PbSiC2 (P3m1) by HSE06@PBE -> calculated band gap 1.0 eV
ordered Si0.5Ge0.5 (Cc), -3% biaxial strain in the (010) plane by GFN1-xTB (tight binding) -> calculated band gap 0.0 eV [experiment: Si0.5Ge0.5 (alloy, amorphous): optical gap = 1.43 eV (film, hydrogenated a-Si,Ge:H, about 50 at.% Ge, magnetron sputtered, Tauc plot)]
ordered Hg0.2Zn0.8Se0.8Te0.2 (Imm2), +1.2% biaxial strain in the (001) plane by PBEsol+D3 -> calculated band gap 0.7 eV
GeBiSbTe4 (P2/m), +3% biaxial strain in the (100) plane by HSEsol (remark: doubtful: the step to a band edge, which was taken from another method's bands, may not hold here) -> calculated band gap 0.0 eV [experiment: unstrained GeBiSbTe4 (trigonal, R-3m): band gap = 0.2 eV]
ordered Cs0.8K0.2F (C2/m) by HSE06@PBE -> calculated band gap 7.3 eV
ordered Mg0.375Zn0.625Se0.25Te0.75 (R3m) by PBE -> calculated band gap 0.9 eV
Co2GeSi (P21), +1.8% shear strain between [010] and [100] by PBE -> calculated band gap 0.0 eV
In6Ga2Se5S3 (P3m1), +3% uniaxial strain along [1-100], other dimensions held by LDA (remark: doubtful: the gap is so narrow that the bands may be crossed or inverted) -> calculated band gap 0.0 eV
In3Al3PAs5 (Cm), -1.5% uniaxial strain along [001] by LDA -> calculated band gap 0.6 eV
LiLaBi2 (P4/nmm), +1.5% uniaxial strain along [110], other dimensions held by PW91 -> calculated band gap 0.0 eV
Hf3Ni2Si3 (Cmcm), -1% biaxial strain in the (001) plane by PBE -> calculated band gap 0.0 eV
ditantalum pentoxide (I4/mmm) by PBE -> calculated band gap 1.7 eV [experiment: Ta2O5 (phase not stated): band gap = 4.0 eV (n-type)]